Simulation summary

compound	space group	system	theory	theoretical bandgap [eV]
Co2C	Pnnm	-	r²SCAN+SOC	0.00
CuSbTe2	R-3m	-	DFT-LDA	0.42
Sn3Pb3Se2Te4	Pm	-	HSE06 hybrid DFT	0.33
TaTiCo2Pt2Al2	P2/m	periodic 2/2 multilayer	WC	0.00